r2SCAN meta-GGA predicts that a neutral tungsten-on-ruthenium antisite (next to 2 Mo, 8 Ru and 2 W) in ordered W$_{0.25}$Mo$_{0.75}$Ru$_{3}$ in P$\bar{6}$m2, #187 (48-atom cell, from the pure elements) has a ΔE$_{f}$ of 0.56 eV.
HSEsol gives the (10$\bar{1}$0) facet of ScOsGe in P$\bar{6}$2m, #189 (12.0 Å film) (remark: doubtful) an electron work function of 4.26 eV.
DFT (PBEsol) gives Ni substituting for Rh in VRh in P4/mmm (1 in 16) an average DOS within approximately ±0.4 eV of the Fermi level of 1.062 states/eV per atom.
DFT (PBEsol) predicts that ErTlSe$_{2}$ in R$\bar{3}$m, #166 has a magnetization M of 0.70 μB per atom.
HSE06 hybrid DFT predicts that the (11$\bar{2}$0) facet of Ta$_{2}$RuNiSi$_{2}$ in R3m, #160 (4.1 Å film) has a calculated lowest direct bandgap of 0.237 eV.
SevenNet-0+D3(BJ) (machine-learned potential) predicts that CaThBr$_{6}$ in Pmma, #51 has a formation energy from the elements of -2.11 eV atom⁻¹.
r2SCAN meta-GGA gives Sr$_{2}$P$_{2}$O$_{7}$ in C2/m, #12 an effective mass of electrons of 0.51 mₑ.
DFT (PBEsol) predicts that Mn$_{3}$Ga$_{4}$ in R$\bar{3}$m, #166 has an average DOS within approximately ±0.2 eV of the Fermi level of 0.530 states/eV per atom, a spin polarization near the Fermi level of -45.31 % and a largest atomic spin magnetic moment of 2.509 μ_B.
rVV10 gives iron incorporated on the manganese sublattice (8-fold site) in VMn$_{2}$Se$_{3}$ in Pm, #6 (1 in 8) a cell parameter a of 7.101 angstrom, a lattice constant b of 3.554 angstrom, a unit-cell edge length c of 9.742 angstrom, an average distance from the dopant site to its 8 nearest neighbors of 2.575 angstrom and a lattice volume change on a per-atom basis of -0.940 %.
r2SCAN meta-GGA predicts that silicon incorporated on the gallium sublattice (7-fold site) in Y$_{3}$Cu$_{2}$Ga$_{7}$ in C2/m, #12 (1 in 21) has a substitutional energy of 0.29 eV.
HSE06 hybrid DFT predicts that FePt$_{5}$Zn$_{4}$ in P4/mmm, #123 (remark: doubtful: it includes the strain energy of another functional's geometry) has a formation energy from the elements of -0.68 eV atom⁻¹.
HSE06 hybrid DFT predicts that molybdenum incorporated on the vanadium sublattice in ScAgV$_{2}$O$_{7}$ in C2, #5 (1 in 6) has a substitutional energy of 2.64 eV.
PET-OMat-S (machine-learned potential) predicts that the (001) surface of Au6Cu5In in P2/m (6.6 Å film) has a surface energy per unit area of 1.04 J/m².
BEEF-vdW predicts that zinc incorporated on the copper sublattice in Hf$_{3}$Cu in P4/mmm, #123 (1 in 8) has an average DOS within approximately ±0.4 eV of the Fermi level of 0.936 states/eV per atom.
rVV10 predicts that a 2D slab of Zr$_{2}$TaSnSe$_{8}$ in Pm, #6 (1 layer) has an electron work function of 5.60 eV.
HSE06 hybrid DFT gives the (101) facet of LaSc$_{5}$Zn$_{4}$ in P4/mmm, #123 (6.5 Å film) a calculated bandgap energy of 0.00 eV.